Task: estimate the TPSS result for K2Na2SiGeAs4 in C2 (remark: doubtful: it includes the strain energy of another functional's geometry).
Answer: mixing energy relative to KNaGeAs2 and KNaSiAs2 in the Ima2 structure 0.985 meV per atom